Formula, Space group, System, Method, Result
D8₈ Mn₅Si₃, -, -, vdW-DF-C09, magnetization M 0.00 μB/atom
SnSiGe2, R3m, -, GGA-PBE, V/N 25.8 Å3/atom
PdCo₃GeSi₃, No. 146, -2.4% uniaxial strain along [0001], MACE-MPA-0 (machine-learned potential), total energy per atom referenced to zero strain 5.580 meV/atom; longitudinal stress in uniaxial tension (+) or compression (−) -6.340 GPa
antifluorite Ca₂Si, -, -, SevenNet-l3i5 (machine-learned potential), longitudinal acoustic velocity (polycrystalline average) 5.540 km s⁻¹; aggregate shear-wave velocity V_S 3.114 km s⁻¹; Debye temperature derived from elastic moduli 329.4 K